{"compound": "Ba1 Rb1 Sb1", "space_group": "F-43m", "method": "HSE06", "remark": "doubtful", "hole effective mass mh* harmonically averaged over directions [m_e]": 1.065}
{"compound": "Mg1 Te6 Zn5", "space_group": "P3m1", "method": "TASK", "hole effective mass mh* harmonically averaged over directions [m_e]": 0.367}
{"compound": "Al1 Ga3 S4 Se4 Sr2", "space_group": "Pm", "method": "PBEsol+D3(BJ)", "hole effective mass mh* harmonically averaged over directions [m_e]": 0.740}
{"compound": "Cd1 Cs1 Li1 S2", "space_group": "I-4m2", "method": "MN15-L", "hole effective mass mh* harmonically averaged over directions [m_e]": 1.039}
{"compound": "Lu2Sc2S3O4", "space_group": "Amm2", "method": "PBEsol", "hole effective mass mh* harmonically averaged over directions [m_e]": 0.740, "Voigt–Reuss–Hill shear modulus [GPa]": 53.90, "aggregate Young's modulus Y (VRH) [GPa]": 139.7, "highest Γ-point phonon frequency of the simulation cell [cm-1]": 569.7, "mixing enthalpy with respect to Amm2 Lu4S3O4 and Amm2 Sc4S3O4 [meV per atom]": -0.221, "VRH Poisson's ratio": 0.296}
{"compound": "ordered AlAs0.25Sb0.75", "space_group": "P-4m2", "method": "LDA", "hole effective mass mh* harmonically averaged over directions [m_e]": 0.168}
{"compound": "AlB4N3P2", "space_group": "R3m", "method": "vdW-DF-cx", "hole effective mass mh* harmonically averaged over directions [m_e]": 0.406}
{"compound": "Cd1 Li1 Rb1 S2", "space_group": "I-4m2", "method": "r²SCAN", "hole effective mass mh* harmonically averaged over directions [m_e]": 0.891}
{"compound": "Ca2 O6 Sn1 Ti1", "space_group": "Fm-3m", "method": "r²SCAN", "remark": "doubtful", "hole effective mass mh* harmonically averaged over directions [m_e]": 1.119}
{"compound": "Ba1 Ca1 Mg1 Te3", "space_group": "Cmcm", "method": "PBEsol", "hole effective mass mh* harmonically averaged over directions [m_e]": 0.414}
{"compound": "Cs1 K1 Mg4 P4 Rb2", "space_group": "I4mm", "method": "r²SCAN", "hole effective mass mh* harmonically averaged over directions [m_e]": 0.799}
{"compound": "ordered Ge0.2Si0.8C", "space_group": "Imm2", "method": "LDA", "remark": "doubtful", "hole effective mass mh* harmonically averaged over directions [m_e]": 0.542}